{"formula": "VSe2", "sg": "R3m", "case": "at 1 GPa", "xc": "PBEsol+DMFT", "largest lasting moment of a d shell in the paramagnet [μB]": 0.570, "largest instantaneous moment of a d shell [μB]": 1.871, "mass enhancement of the quasiparticles": 1.579}
{"formula": "VGaCo2", "sg": "P4/mmm", "xc": "PBEsol+DMFT", "largest lasting moment of a d shell in the paramagnet [μB]": 0.563, "largest instantaneous moment of a d shell [μB]": 1.915, "mass enhancement of the quasiparticles": 1.796}